Simulation summary

When Mg2SnSiN4 [Pmn21] is calculated with HSE06 hybrid DFT, the theoretical band gap is 3.06 eV.

When HoGa [Cmcm] is calculated with optB86b-vdW (remark: 4f levels left out), the theoretical band gap is 0.00 eV.

When Hg3SbBr2Cl [Pm] (start: r²SCAN) is calculated with GW (G0W0@r²SCAN), the theoretical band gap is 1.29 eV.

We ran r²SCAN+rVV10 on KCuTe [P63/mmc] and found that its theoretical band gap is 1.12 eV.

We ran HSE06 hybrid DFT on MgV2O5 [Cmcm] and found that its theoretical band gap is 3.84 eV.

When TlIn5Se7 [P21/m] is calculated with HSE06 hybrid DFT, the theoretical band gap is 0.77 eV.

When Mg2Nb2O7 [C2/m] is calculated with G0W0 with spin-orbit coupling, the theoretical band gap is 5.88 eV.

We ran r²SCANh on CuHg2BS4 [I-4] and found that its theoretical band gap is 1.11 eV.

We ran HSE06 hybrid DFT on GaGeO3 [P-31m] and found that its theoretical band gap is 3.91 eV.

When lithium cyanamide [I4/mmm] is calculated with HSE06 hybrid DFT, the theoretical band gap is 4.89 eV.

We ran HSE06 hybrid DFT on Cd3Br2 [Fddd] and found that its theoretical band gap is 1.38 eV.

We ran DFT (PBEsol) on Ba3Pd6Pb5 [Immm] and found that its theoretical band gap is 0.00 eV.

When Sr2ZnIrO6 [I4/m] is calculated with r2SCAN meta-GGA, the theoretical band gap is 0.62 eV.

When HfAsH [P-6m2] is calculated with r²SCAN+rVV10 (remark: without spin-orbit coupling), the theoretical band gap is 0.06 eV.

When PrP3O9·5H2O [P-1] is calculated with HSE06 hybrid DFT (remark: 4f levels left out), the theoretical band gap is 7.38 eV.

When AgCu2PSe4 [I-42m] is calculated with HSE06 hybrid DFT, the theoretical band gap is 1.25 eV.